{"compound": "La3Ni2Sn4 intermetallic", "space_group": "C2/m, No. 12", "method": "DFT (r2SCAN)", "optical absorption per unit volume of a small spherical particle in water between 400 and 700 nm [μm²/μm³]": 16, "optical absorption per unit volume of a small spherical particle in water between 700 and 1350 nm [μm²/μm³]": 6.7}
{"compound": "La4GeAs2Te", "space_group": "P2/m, No. 10", "method": "r2SCAN+rVV10", "total solar absorptance of an opaque surface [%]": 64, "visible light transmittance of a 10 nm film [%]": 47, "spectral width of the indefinite-permittivity range [eV]": 0.00, "mean interband ε″ (800–2500 nm)": 14}
{"compound": "gamma-CsPbCl3", "method": "r2SCAN+rVV10", "occupied Cl 3p band centre relative to the VBM [eV]": -2.58}
{"compound": "PtTe2S6", "space_group": "C2/m, No. 12", "method": "r2SCAN+rVV10", "CBM effective mass [mₑ]": 0.64}